Formula & Symmetry & Case & Functional & Remark & Result \\
\hline
gaseous AsCl2Br & - & name: bromodichloroarsine & G0W0@ωB97X-D3(BJ)//ωB97X-D3(BJ) & - & binding energy of occupied level 7 (counted from the highest, with levels of like energy grouped) 14.7 eV; binding energy of occupied level 8 (counted from the highest, with levels of like energy grouped) 19.7 eV \\
HCN* → CH* + N* on Al/Cu-terminated η2-CuAl(001) (axes b < c < a) & - & - & RPBE//rev-vdW-DF2 & the barrier may be too low, as DFT didn't follow the whole path & activation barrier from the adsorbed reactant 2.04 eV; energy of the transition state relative to the gas-phase reactant 1.15 eV \\
complex of one sulfur vacancy and 2 hydrogen atoms near the interface of amorphous SiO$_{2}$ on single-layer MoS$_{2}$ & - & 1.5 Å from interface 1 in monolayer MoS$_{2}$ & r2SCAN+rVV10 & one site in one model; the same calculation in HSE06 missed its lab check & transition level above valence band of monolayer MoS2 (+2/+1) 0.25 eV; transition level above valence band of monolayer MoS2 (+1/0) 0.48 eV; transition level above valence band of monolayer MoS2 (0/-1) 1.31 eV \\
single Sr atom on freestanding 1T-HfSe$_{2}$ monolayer with one Se vacancy in the top Se layer & - & adatom site after deposition from below & r2SCAN+rVV10 & this method missed its lab check & height above the sheet's mid-plane -3.30 Å \\
Si(001)/nitrided SiO$_{2}$/HfO$_{2}$ stack & - & Hf atom (bonded to 5 O at 1.89 to 2.25 Å; 3.3 Å into the amorphous HfO2 from the SiO2/HfO2 interface nearest the channel's lower face) in a stack & r2SCAN ΔSCF on HSE06 geometries & atoms' shifts narrowly missed their lab check; one small model of the interface; a final state kept from drawing electrons into an empty level; the frozen core made Hf's shifts 21% too large in test molecules & core-level Hf 4f binding-energy shift (relative to the mean line inside the amorphous HfO2) 0.23 eV \\
orthorhombic Hf$_{0.5}$Zr$_{0.5}$O$_{2}$ MIM structure with W(001) electrodes & - & Hf atom (bonded to 5 O at 2.10 to 2.23 Å, 1 F at 2.17 Å and 1 W at 3.74 Å; bonded to the added F; 2.6 Å into the orthorhombic Hf0.5Zr0.5O2 from the electrode's outer plane that the polarization points towards) at F on O's site (2.1 Å into the orthorhombic Hf0.5Zr0.5O2 from the electrode's outer plane that the polarization points towards) in a stack & r2SCAN ΔSCF & atoms' shifts narrowly missed their lab check; one small model of the interface; a final state screened by an electron from the metal, up to 1 eV under the poorly screened one; the oxide's binding energies are probably too high & difference of the Hf 4f binding energy from that of gaseous HfF4 (the solid's counted from the Fermi level, and the gas's from the vacuum level) -8.81 eV \\
H$_{2}$O adsorbed on the Al/Cu-terminated (101) surface of θ-CuAl$_{2}$ & - & - & rev-vdW-DF2 & - & shortest bond from adsorbate O to surface Al 2.04 Å; longest O-H bond length within the adsorbate 1.00 Å \\
amorphous SiO$_{2}$ slab with 2.1 –OSiMe3/nm² and 2.1 OH/nm² on its surface & - & O atom (in O2; bonded to O, and to C of the surface) of reacted O2 (turned into CH3O2 (with CH3 from the slab, on Si)), 0.69 nm⁻² coverage & r2SCAN ΔSCF on r2SCAN+rVV10 geometries & not checked against measurements; one small patch, and a learned potential made the glass; the surface is metastable, as it has a lower form; other products may be lower & initial-state part of the O 1s shift (relative to O bonded to 2 H in gaseous H2O) 1.43 eV \\
fluorite CaF$_{2}$ & - & vacancy–Y complex (V$_{\mathrm{Ca}}$–Y$_{\mathrm{Ca}}$), minimum-energy configuration at every charge state & HSE06 & the supercell may bias an open shell's anisotropy; not checked against measurements & lowest principal value of the elastic dipole (positive if it expands the crystal) (charge 0) -0.1 eV; middle principal value of the elastic dipole (positive if it expands the crystal) (charge 0) 4.8 eV; highest principal value of the elastic dipole (positive if it expands the crystal) (charge 0) 5.0 eV \\
pristine Pd(111) & - & surface Pd atom (bonded to 2 H and 9 Pd; 0.1 Å above the adsorbate-free surface's top heavy atom) beside reacted AsH3 (split into As (on Pd) and 3 × H (on Pd)), 0.95 nm⁻² coverage & r2SCAN+rVV10 & other products may be lower & bond length Pd-H 1.81 Å; shortest bond length Pd-Pd 2.76 Å; longest bond length Pd-Pd 2.82 Å \\
gaseous Ir(acac) & - & name: (acetylacetonato)iridium & CCSD(T)//ωB97X-D3(BJ) & not checked against measurements; a ground state's spin is unsure; not a one-electron transition, so may not be a spectrum's first strong band & anion vertical detachment energy 1.56 eV \\
bare SnO$_{2}$(110) in the rutile structure & - & ordered monolayer of the thiol C12H23F3S (R-SH → RS* + H*, R = 12,12,12-trifluorododecyl, H* on a surface anion), surface density 2.33 molecules per nm², 1 in each cell & optB88-vdW on rev-vdW-DF2 geometries & not checked against measurements; sensitive to the slab's thickness & reaction energy per molecule (from the uncoated surface and the gas, negative if favourable) -3.37 eV \\
Ru(acac)3 adsorbed on Ru(0001) precovered with 3.1 C2H5 per nm² & - & 1.59 nm² cell, acac: acetylacetonate & RPBE//rev-vdW-DF2 & the same calculation in rev-vdW-DF2 missed its lab check on clean surfaces & adsorption energy (negative if bound) 1.98 eV; change in adsorption energy from the clean surface (positive if weaker) 0.93 eV \\
third transition state in the aqueous cleavage of the Si-O bond of Si(OH)F2-OH by F⁻ & - & 3 further explicit waters, etchant at 1 mol/L, associative path; at this point: Si-O breaks and H transfer & ωB97M-V/SMD//B3LYP-D4 & - & Si-O Wiberg bond order (bond to the leaving group) 0.36; intrinsic atomic orbital charge on the central Si 2.00 e; intrinsic atomic orbital charge on the leaving O -0.73 e \\
clean (10$\bar{1}$0) surface of GaN & - & recoil ejection of N from the surface, N knocked outward at 0° to the surface normal, no atom higher, 3 N-Ga bonds to the substrate, 0.99 nm² supercell at 0 K & PBEsol on r2SCAN geometries & not checked against measurements & frozen-atom removal energy (to take neutral N far away with every atom frozen) 7.40 eV \\
zircon-type HfSiO$_{4}$ & - & H–vacancy complex (H$_{\mathrm{i}}$–V$_{\mathrm{Hf}}$), charge -1, atom: Hf with 7 O at 1.97 to 2.22 Å, 3.6 Å from the defect & HSE06 ΔSCF on r2SCAN geometries & such values missed their lab check, which had only other elements; the frozen core may make Hf's shifts 10 to 20% too large & core-level Hf 4f binding-energy shift (relative to the perfect crystal) -0.49 eV \\
amorphous In-Ga-Zn oxide (In:Ga:Zn = 1:1:4) & - & 12 Ga atoms, defect-free, quenched sample 6 & r²SCAN & not checked against measurements; a learned potential made the glass & mean initial-state Ga 1s binding-energy shift (of the 9 bonded to 4 O, relative to the mean of all) -0.06 eV; mean initial-state Ga 1s binding-energy shift (of the 3 bonded to 5 O, relative to the mean of all) 0.18 eV \\
ScAl$_{2}$ & Fd$\bar{3}$m & unsupported (111) film with a thickness of 1.96 nm, made, [10$\bar{1}$] transport at 300 K, 17 atomic layers, two Al-terminated surfaces with an as-cut outer Al–Sc interlayer distance of 1.64 Å & RPBE on rescaled r2SCAN geometries & not checked against measurements & ballistic conductance per width 10.6 G₀/nm; ballistic conductance per cross-sectional area 0.413 ×10¹⁵ S/m²; ratio to the bulk's ballistic conductance per area 0.775; ratio to the bulk's conductivity (at the same constant relaxation time) 0.650 \\
wurtzite AlN & - & Sc–B complex (Sc$_{\mathrm{Al}}$–B$_{\mathrm{Al}}$), minimum-energy configuration at every charge state & HSE06 & its two charges lie on unlike sites or axes; not checked against measurements & transition level above valence band (+1/0) 0.82 eV; pressure coefficient of the transition level's height above the valence band (+1/0) -38 meV/GPa; pressure coefficient of the transition level's depth below the conduction band (+1/0) 82 meV/GPa \\
amorphous ternary oxide containing indium and gallium in a mole ratio of 1 to 5 & - & Ga atom (bonded to 4 O at 1.86 to 1.92 Å), pristine structure from quench run 8 & LAK on r2SCAN geometries & such values missed their lab check; a learned potential made the glass & quadrupole coupling C_Q of ⁷¹Ga -11.7 MHz \\
ZrN(100) surface carrying 4.8 adsorbed iodine atoms per nm², with no adsorbates beforehand & - & removal of one surface atom as ZrI4(g), lateral cell area of 0.84 nm² & rev-vdW-DF2//r2SCAN+rVV10 & not checked against measurements; an upper bound & removal energy (at the easiest site found, with any ligands taken from the surface) 6.70 eV \\
interstitial-type H defect near the boundary of non-crystalline La$_{2}$O$_{3}$ on non-crystalline SiO$_{2}$ & - & 5.3 Å inside a-La$_{2}$O$_{3}$ from interface 2, coordinated by 1 O (q = +1) or 3 La (q = -1) & HSE06 & one site in one model; a metastable level; the H stays a proton, with its electrons on the stack's own atoms; not converged with the cell's size; this method missed its lab check & transition level above valence band of amorphous SiO2 (0/-1) 4.44 eV; transition level below conduction band of amorphous SiO2 (0/-1) 3.04 eV \\
c-BN & - & native N interstitial, charge 0, D2 but nearly D2d symmetry, local vibrational mode: the highest of 2, mainly a stretch of N-N & r²SCAN & - & harmonic wavenumber 1712 cm-1; harmonic wavenumber (¹⁵N in place of ¹⁴N at the defect's N) 1684 cm-1; harmonic wavenumber (¹⁵N in place of ¹⁴N at an N 1.27 Å from the defect's N) 1684 cm-1 \\
amorphous ternary oxide containing indium and zinc in a mole ratio of 5 to 1 & - & O atom (bonded to 2 In and 2 Zn at 1.98 to 2.40 Å), pristine structure from quench run 7 & r2SCAN with semicore states & such values missed their lab check; a learned potential made the glass; the sign means little, as η is near 1 & quadrupole coupling C_Q of ¹⁷O 2.27 MHz \\